First-principles data

HSE06 gives RuTlTeO6 [P312] (remark: doubtful: it includes the strain energy of another functional's geometry) an E_form of -0.84 eV atom⁻¹.
r²SCAN+D3(BJ) gives arsenic replacing carbon (As_C) in Br2 C1 Y2 [R-3m] (1-in-7 replacement) a lattice constant a of 3.795 Å, a c lattice constant of 29.16 Å, a mean dopant-site bond length (CN = 6) of 2.766 Å and a lattice volume change on a per-atom basis of 2.531 %.
PET-OMAD-S (machine-learned potential) gives ordered Rb0.5K2.5As [P3m1] (remark: without LO-TO splitting) an ω_max(Γ) of 133 cm^-1.
PBEsol gives Sc2Zr2Ti3MnP4 [Cmm2] a N(E) within ~0.4 eV of EF of 0.585 states/eV per atom, a spin polarisation of the electronic states near the Fermi level of 4.53 %, a maximum spin magnetic moment on a single atom of 0.949 μ_B and a Sc2Zr3Ti3P4–Sc2Ti3Mn3P4 mixing energy (Pmm2 endmembers as reference) of -23.96 meV atom⁻¹.